First-principles data

Calculations on Cs$_2$Cu$_3$HfF$_{12}$ in R$\bar{3}$m with r²SCAN shifted to the HSE06 gap yield a direct optical absorption onset E$_{onset}$ at 1 μm⁻¹ of 5.02 eV, a calculated absorption onset relative to the band gap of 0.29 eV, a direct optical absorption onset E$_{onset}$ at 10 μm⁻¹ of 5.75 eV, a linear absorption coefficient (direct transitions, 589 nm) of 0.00 per μm and a theoretical maximum power conversion efficiency of a 0.5 μm thick solar cell from direct absorption of 0.0 %.
With r²SCAN+rVV10 shifted to the HSE06 gap, we obtain for C13H14BrNO3 in C2 a direct optical absorption onset E$_{onset}$ at 1 μm⁻¹ of 5.36 eV, a calculated absorption onset relative to the band gap of 0.03 eV, a direct optical absorption onset E$_{onset}$ at 10 μm⁻¹ of 5.70 eV, a linear absorption coefficient (direct transitions, 589 nm) of 0.00 per μm and a theoretical maximum power conversion efficiency of a 0.5 μm thick solar cell from direct absorption of 0.0 %.
With r²SCAN shifted to the HSE06 gap, we obtain for YBiMg$_2$O$_6$ in R3 a direct optical absorption onset E$_{onset}$ at 1 μm⁻¹ of 3.51 eV, a calculated absorption onset relative to the band gap of 0.11 eV, a direct optical absorption onset E$_{onset}$ at 10 μm⁻¹ of 3.83 eV, a linear absorption coefficient (direct transitions, 589 nm) of 0.00 per μm and a theoretical maximum power conversion efficiency of a 0.5 μm thick solar cell from direct absorption of 1.1 %.
Calculations on CsYI$_4$ in C2/c with r²SCAN+rVV10 shifted to the HSE06 gap yield a direct optical absorption onset E$_{onset}$ at 1 μm⁻¹ of 4.11 eV, a calculated absorption onset relative to the band gap of 0.16 eV, a direct optical absorption onset E$_{onset}$ at 10 μm⁻¹ of 4.28 eV, a linear absorption coefficient (direct transitions, 589 nm) of 0.00 per μm and a theoretical maximum power conversion efficiency of a 0.5 μm thick solar cell from direct absorption of 0.0 %.
Calculations on K$_3$Tm$_2$ScSe$_6$ in C2/m with r²SCAN+rVV10 shifted to the HSE06 gap (remark: 4f levels left out) yield a direct optical absorption onset E$_{onset}$ at 1 μm⁻¹ of 3.34 eV, a calculated absorption onset relative to the band gap of 0.77 eV, a direct optical absorption onset E$_{onset}$ at 10 μm⁻¹ of 3.48 eV, a linear absorption coefficient (direct transitions, 589 nm) of 0.00 per μm and a theoretical maximum power conversion efficiency of a 0.5 μm thick solar cell from direct absorption of 1.6 %.
With r²SCAN+rVV10 shifted to the HSE06 gap, we obtain for (AsCl$_4$)(AsF$_6$) in P4/n a direct optical absorption onset E$_{onset}$ at 1 μm⁻¹ of 4.98 eV, a calculated absorption onset relative to the band gap of 0.11 eV, a direct optical absorption onset E$_{onset}$ at 10 μm⁻¹ of 5.43 eV, a linear absorption coefficient (direct transitions, 589 nm) of 0.00 per μm and a theoretical maximum power conversion efficiency of a 0.5 μm thick solar cell from direct absorption of 0.0 %.
With r²SCAN shifted to the HSE06 gap, we obtain for ordered Ba$_{0.5}$Ca$_{0.5}$O$_2$ in P$\bar{1}$ a direct optical absorption onset E$_{onset}$ at 1 μm⁻¹ of 4.96 eV, a calculated absorption onset relative to the band gap of 0.32 eV, a direct optical absorption onset E$_{onset}$ at 10 μm⁻¹ of 5.49 eV, a linear absorption coefficient (direct transitions, 589 nm) of 0.00 per μm and a theoretical maximum power conversion efficiency of a 0.5 μm thick solar cell from direct absorption of 0.0 %.
Calculations on C$_6$H$_8$Br$_2$O$_2$S in P$\bar{1}$ with r²SCAN+rVV10 shifted to the HSE06 gap yield a direct optical absorption onset E$_{onset}$ at 1 μm⁻¹ of 4.33 eV, a calculated absorption onset relative to the band gap of 0.00 eV, a direct optical absorption onset E$_{onset}$ at 10 μm⁻¹ of 4.35 eV, a linear absorption coefficient (direct transitions, 589 nm) of 0.00 per μm and a theoretical maximum power conversion efficiency of a 0.5 μm thick solar cell from direct absorption of 0.0 %.